Simulation summary

r2SCAN+rVV10 gives Cd1 In2 S4 (Fd3̄m) a net magnetic moment of 0.00 μB/atom. HSE06 gives Ca6 O8 Zr1 (Fm3̄m) a net magnetic moment of 0.00 μB/atom. r2SCAN predicts that Al4 Co1 Ge2 Nd2 (I4/mmm) (remark: 4f moments left out) has a net magnetic moment of 0.00 μB/atom. r2SCAN predicts that Ba1 Nb1 O6 Sr1 Zr1 (P4mm) has a net magnetic moment of 0.00 μB/atom. r2SCAN predicts that Al1 Cu2 Ga1 O4 (P3̄m1) has a net magnetic moment of 0.00 μB/atom. r2SCAN+rVV10 gives Pd1 Se1 (P4₂/m) a net magnetic moment of 0.00 μB/atom. r2SCAN predicts that rhombohedral Th₂Fe₇ (R3̄m) has a net magnetic moment of 1.73 μB/atom. Measurements on Th2Fe7 (Ce2Ni7 type, P63/mmc) find a saturation moment per atom of 1.07 μB (0 K). r2SCAN gives Cu1 Mn1 O4 V1 (Cmcm) a net magnetic moment of 0.00 μB/atom. r2SCAN predicts that Nb1 Pt1 Si1 (Pnma) has a net magnetic moment of 0.00 μB/atom. r2SCAN gives MgHgF4 (P21/c) a net magnetic moment of 0.00 μB/atom. HSE06+D3 gives I1 Sb1 Se1 (Pnma) a net magnetic moment of 0.00 μB/atom. r2SCANh predicts that Ga2 O4 Sr1 (P6₃) has a net magnetic moment of 0.00 μB/atom. r2SCAN gives Ti4Ni2O (Fd-3m) a net magnetic moment of 0.44 μB/atom. r2SCAN+rVV10 gives Bi3 In3 Sn10 (P6̄2m) a net magnetic moment of 0.00 μB/atom. r2SCAN gives Au1 Sc1 Si1 (P6̄m2) a net magnetic moment of 0.00 μB/atom. HSE06 predicts that Ga1 Gd1 O3 (Pnma) has a net magnetic moment of 0.00 μB/atom. r2SCAN+U predicts that LiNbO3-type ZnTiO₃ has a net magnetic moment of 0.00 μB/atom. r2SCAN+rVV10 predicts that Ge1 O6 Ta2 (C2/c) has a net magnetic moment of 0.00 μB/atom. r2SCAN+U gives BaLa2Cu2O6 (I4/mmm) a net magnetic moment of 0.00 μB/atom. r2SCAN+rVV10 gives Dy1 In2 La1 O6 (Pmn2₁) (remark: 4f moments left out) a net magnetic moment of 0.00 μB/atom. optB86b-vdW gives In1 Sb2 Te4 (R3̄m) a net magnetic moment of 0.00 μB/atom. r2SCAN gives CaCu2As2 (I4/mmm) a net magnetic moment of 0.00 μB/atom. r2SCAN+U predicts that Cu1 O3 V1 (P1̄) has a net magnetic moment of 0.00 μB/atom. r2SCAN predicts that B2 Ir3 Sc1 (P6/mmm) (remark: the magnetic order is undecided) has a net magnetic moment of 0.05 μB/atom.